α-cristobalite SiO2(101) with 4.9 single silanols per nm², band of the skeletal bend at O bonded to C and Hf (mixed with the skeletal bend at Hf bonded to five O; rock of CH3 bonded to C; 2 modes per cell) at the reacting site after the step O-H* + Hf(OEt)4 → O-Hf(OEt)3* + EtOH, 1.6 nm² cell by r2SCAN+rVV10 (remark: the product may have lower forms) => relative contribution of the named vibration to the band 34 %